Simulation summary

| crystal | symmetry | system | method | atomic volume [Å³ per atom] |
|---|---|---|---|---|
| Cd2Zr2P3Cl3 | C2/m | +3% uniaxial strain along [001] | PBE+D3(BJ) | 23 |
| ordered In0.5Al0.5N | Cm, monoclinic | - | PET-OMat-S (machine-learned potential) | 13 |